DFT results

[PBE, unrelaxed] LiMn2GeN in P4/mmm: PBE average altermagnetic splitting = 0.346 eV, largest altermagnetic band splitting calculated with PBE = 1.51 eV, PBE transport spin polarisation along the most favourable direction = 49 %, largest on-site moment m_max in GGA-PBE = 2.56 μB
[PBE, unrelaxed] CeMn2 in Fd-3m: PBE average altermagnetic splitting = 0.103 eV, largest altermagnetic band splitting calculated with PBE = 0.62 eV, PBE transport spin polarisation along the most favourable direction = 1 %, largest on-site moment m_max in GGA-PBE = 3.02 μB
[PBE, unrelaxed] V3O4 in I4_1md: PBE average altermagnetic splitting = 0.047 eV, largest altermagnetic band splitting calculated with PBE = 0.39 eV, largest on-site moment m_max in GGA-PBE = 1.59 μB
[PBE, unrelaxed] FeSeI in I2_12_12_1: PBE average altermagnetic splitting = 0.125 eV, largest altermagnetic band splitting calculated with PBE = 0.77 eV, largest on-site moment m_max in GGA-PBE = 3.06 μB